First-principles data

rhombohedral GaIn$_{3}$AlN$_{5}$ (space group R3m) by r²SCAN => isotropic aggregate V$_{S}$ 3.317 km/s, Debye temperature from elastic constants 461.8 K